Compound & Space group & Functional & Volume [Å³ per atom] \\
\hline
NaCaGd2Y3O5Br2Cl4 & Cm & HSE06 & 22.4 \\